Simulation summary

CuNiZn2S8 [#2] was studied in r2SCAN meta-GGA, where its electronic DOS in a window of about ±0.4 eV centered on the Fermi energy equals 0.373 states/eV per atom and its mixing energy relative to NiZnS4 and CuZnS4 in the P21/c structure equals -4.171 meV atom⁻¹. Within optB88-vdW, B20 PtAl [P213] (remark: doubtful) is found to have an electronic DOS in a window of about ±0.4 eV centered on the Fermi energy of 0.168 states/eV per atom.